First-principles data

Task: estimate the PBEsol ΔSCF on r²SCAN+rVV10 geometries result for a Si atom (in C4H11O3Si; bonded to 3 O, and to O of the surface) of the adsorbed product of the step O-Si(OEt)3* + H2O → O-Si(OH)(OEt)2* + EtOH (earlier: Si(OEt)4 binds at O-H and loses OEt as EtOH) on α-cristobalite SiO2(101) surface with 4.9 single silanol groups per nm² (adsorption density 0.61 nm⁻²) (remark: not checked against measurements; the product may have lower forms).
Answer: core-level Si 2p3/2 binding-energy shift (relative to Si bonded to 4 O in gaseous Si(OEt)4) 0.88 eV

Q: What does RPBE ΔSCF on r²SCAN+rVV10 geometries give for a Si atom (bonded to N and 3 C) of intact adsorbed SiMe3(NMe2) on Ir(111)-(2×2) with 0.25 ML of O in fcc sites (adsorption density 0.98 nm⁻²) (remark: not checked against measurements; at best metastable, as a reacted form is lower; the hole is probably overscreened in this small cell)?
A: The core-level Si 2p3/2 binding-energy shift (relative to Si bonded to N and 3 C in gaseous SiMe3(NMe2), after adding the adsorbate-free surface's work function) is 0.16 eV.

Q: What does HSE06 ΔSCF on r²SCAN+rVV10 geometries give for a Si atom (in C3H9Si; bonded to 3 C, and to O of the surface) of the adsorbed product of the step O-H* + SiMe3(NMe2) → O-SiMe3* + HNMe2 on hydroxylated (-111) face of monoclinic-phase HfO2 bearing 2.3 terminal and 2.3 bridging OH groups per square nanometer (adsorption density 0.76 nm⁻²) (remark: not checked against measurements; the product may have lower forms)?
A: The Si 2p3/2 core-electron binding energy shift (ΔCEBE) from Si attached to N and 3 C in an isolated Me3SiNMe2 molecule is 0.12 eV.

Task: estimate the HSE06 ΔSCF on r²SCAN+rVV10 geometries result for a Si atom (bonded to 2 H and 2 I, and to O of the surface) of intact adsorbed SiH2I2 on am-InGaZnO4 with a surface OH concentration of 6.9 per nm² (adsorption density 0.86 nm⁻²) (remark: not checked against measurements; one small patch, and a learned potential made the glass; the surface is metastable, as it has a lower form; at best metastable, as a reacted form is lower).
Answer: E_B(Si 2p3/2) − E_B(Si 2p3/2, Si bonded to 2 H and 2 I in SiH2I2 gas) -0.92 eV

Q: What does r²SCAN ΔSCF on r²SCAN+rVV10 geometries give for a Si atom (bonded to 3 Cl and Si, and to N of the surface) of intact adsorbed Si2Cl6 on amorphous Si3N4 surface with 4.3 NH2 and 4.3 NH groups per nm² (adsorption density 0.86 nm⁻²) (remark: not checked against measurements; one small patch, and a learned potential made the glass; the surface is metastable, as it has a lower form)?
A: The ΔBE(Si 2p3/2) vs. Si bonded to 3 Cl and Si in Si2Cl6(g) is -2.55 eV, the initial-state Si 2p3/2 CLS vs. Si with 3 Cl and one Si as nearest neighbors in Si2Cl6 vapor is -1.43 eV and the Si 2p3/2 BE shift due to final-state effects (ref. Si bound to 3 Cl and Si in Si2Cl6 vapour) is -1.12 eV.

Task: estimate the r²SCAN ΔSCF on r²SCAN+rVV10 geometries result for a Si atom (in C3H9Si; bonded to 3 C, and to O of the surface) of the adsorbed product of the step SiMe3Cl → SiMe3* + Cl* on bare α-Al2O3(0001) (coverage 0.73 per nm²) (remark: not checked against measurements; the product may have lower forms).
Answer: core-level shift (CLS) of Si 2p3/2 relative to the Si atom with 3 C and one Cl as nearest neighbors in the free Me3SiCl molecule -0.99 eV, initial-state part of the Si 2p3/2 shift (relative to Si bonded to 3 C and Cl in gaseous SiMe3Cl) -0.13 eV and final-state (screening) part of the Si 2p3/2 shift (relative to Si bonded to 3 C and Cl in gaseous SiMe3Cl) -0.86 eV

Task: estimate the r²SCAN ΔSCF on r²SCAN+rVV10 geometries result for a Si atom (in C5H16NSi2; bonded to N and 3 C) of reacted SiMe3(NHSiMe3) (split into C5H16NSi2 (on Ru) and CH3 (on Ru)) on uncovered (0001) face of ruthenium (adsorption density 0.99 nm⁻²) (remark: not checked against measurements; other products may be lower).
Answer: core-level Si 2p3/2 binding-energy shift (relative to Si bonded to N and 3 C in gaseous SiMe3(NHSiMe3), after adding the adsorbate-free surface's work function) 0.01 eV, initial-state part of the Si 2p3/2 shift (relative to Si bonded to N and 3 C in gaseous SiMe3(NHSiMe3), after adding the adsorbate-free surface's work function) 1.80 eV and final-state (screening) part of the Si 2p3/2 shift (relative to Si bonded to N and 3 C in gaseous SiMe3(NHSiMe3), after adding the adsorbate-free surface's work function) -1.79 eV

Task: estimate the RPBE ΔSCF on r²SCAN+rVV10 geometries result for a Si atom (bonded to N and 3 C) of intact adsorbed SiMe3(NMe2) on bare Mo(110) (coverage 0.89 per nm²) (remark: not checked against measurements; at best metastable, as a reacted form is lower; the hole is probably overscreened in this small cell).
Answer: core-level Si 2p3/2 binding-energy shift (relative to Si bonded to N and 3 C in gaseous SiMe3(NMe2), after adding the adsorbate-free surface's work function) 0.05 eV

Task: estimate the PBEsol ΔSCF on r²SCAN+rVV10 geometries result for a Si atom (bonded to H and 3 Cl) of intact adsorbed SiHCl3 on bare C54-TiSi2(001) (coverage 0.64 per nm²) (remark: not checked against measurements; the thin slab distorts; the surface is metastable, as it has a lower form; at best metastable, as a reacted form is lower).
Answer: ΔE_B(Si 2p3/2) with Φ of the adsorbate-free surface added, referenced to the Si site bonded to H and 3 Cl in gaseous SiHCl3 -2.58 eV

Task: estimate the RPBE ΔSCF on r²SCAN+rVV10 geometries result for a Si atom (in ClH2Si; bonded to 2 H and Cl, and to Si of the surface) of reacted SiH2Cl2 (split into ClH2Si (on Ni and Si) and Cl (on Si)) on clean (010)-oriented NiSi surface (Pnma convention, b shorter than a and c) (adsorption density 0.89 nm⁻²) (remark: not checked against measurements; the thin slab distorts; the surface is metastable, as it has a lower form; other products may be lower).
Answer: Si 2p3/2 core-level shift (CLS) referenced to Si with 2 H and 2 Cl neighbors in the free SiH2Cl2 molecule, with the adsorbate-free substrate's work function added -3.48 eV

Q: What does RPBE ΔSCF on r²SCAN+rVV10 geometries give for a Si atom (bonded to 2 H and 2 N, and to Co of the surface) of intact adsorbed SiH2(NMe2)2 on adsorbate-free (111) surface of CoSi2 with Si/Co/Si as its top three atomic layers (adsorption density 0.91 nm⁻²) (remark: not checked against measurements; partly dissociated, with a bond stretched by over 18%)?
A: The core-level Si 2p3/2 binding-energy shift (relative to Si bonded to 2 H and 2 N in gaseous SiH2(NMe2)2, after adding the adsorbate-free surface's work function) is -1.24 eV.

Task: estimate the PBEsol ΔSCF on r²SCAN+rVV10 geometries result for a Si atom (in H8NSi3; bonded to 3 H and N; Si-N 1.70 Å) of reacted trisilylamine (split into H8NSi3 (on Si) and H (on Si)) on bare Si(100), with buckled dimers (p(2×2)) (coverage 0.85 per nm²) (remark: not checked against measurements; other products may be lower).
Answer: Si 2p3/2 core-level shift (CLS) referenced to Si coordinated by 3 H and N in gas-phase SiH3(NSi2H6) -0.69 eV

Q: What does PBEsol ΔSCF on r²SCAN+rVV10 geometries give for a Si atom (bonded to 2 N and 2 C) of intact adsorbed SiMe2(NMe2)2 on bare Cu(111) (coverage 1.14 per nm²) (remark: not checked against measurements; the hole is probably overscreened in this small cell)?
A: The core-level Si 2p3/2 binding-energy shift (relative to Si bonded to 2 N and 2 C in gaseous SiMe2(NMe2)2, after adding the adsorbate-free surface's work function) is 0.68 eV.

Q: What does HSE06 ΔSCF on r²SCAN+rVV10 geometries give for a Si atom (in Cl2Si; bonded to 2 Cl, and to Si and Ge of the surface) of reacted SiCl2 (inserted into a surface Ge-Si bond) on hydrogen-passivated Si0.5Ge0.5(100)-2×1 surface (one H on each dimer atom) (adsorption density 0.82 nm⁻²) (remark: not checked against measurements; one random arrangement of the alloy; other products may be lower)?
A: The ΔE_B(Si 2p3/2) relative to Si bound to 2 Cl in SiCl2(g) is -3.46 eV.

Q: What does r²SCAN ΔSCF on r²SCAN+rVV10 geometries give for a Si atom (in C5H15N2Si; bonded to 2 N and C, and to 2 W of the surface) of reacted SiMe2(NMe2)2 (split into C5H15N2Si (on W) and CH3 (on W)) on uncovered (110) face of tungsten (adsorption density 0.88 nm⁻²) (remark: not checked against measurements; other products may be lower)?
A: The core-level Si 2p3/2 binding-energy shift (relative to Si bonded to 2 N and 2 C in gaseous SiMe2(NMe2)2, after adding the adsorbate-free surface's work function) is -0.82 eV, the initial-state part of the Si 2p3/2 shift (relative to Si bonded to 2 N and 2 C in gaseous SiMe2(NMe2)2, after adding the adsorbate-free surface's work function) is 1.84 eV and the final-state (screening) part of the Si 2p3/2 shift (relative to Si bonded to 2 N and 2 C in gaseous SiMe2(NMe2)2, after adding the adsorbate-free surface's work function) is -2.66 eV.

Q: What does r²SCAN ΔSCF on r²SCAN+rVV10 geometries give for a Si atom (bonded to 2 N and 2 C) of intact adsorbed SiMe2(NMe2)2 on bare Rh(111) (coverage 1.01 per nm²) (remark: not checked against measurements; the hole is probably overscreened in this small cell)?
A: The core-level Si 2p3/2 binding-energy shift (relative to Si bonded to 2 N and 2 C in gaseous SiMe2(NMe2)2, after adding the adsorbate-free surface's work function) is 1.08 eV and the final-state (screening) part of the Si 2p3/2 shift (relative to Si bonded to 2 N and 2 C in gaseous SiMe2(NMe2)2, after adding the adsorbate-free surface's work function) is -1.88 eV.